Computed values

With r2SCAN, we obtain for NbCoGa2 [P4/mmm] (-3% uniaxial strain along [100]) (remark: without LO-TO splitting) a top optical phonon of 257 cm⁻¹.

Calculations on AuBrI5Na2Y [P1] with HSE06 (remark: without LO-TO splitting) yield a top optical phonon of 191 cm⁻¹.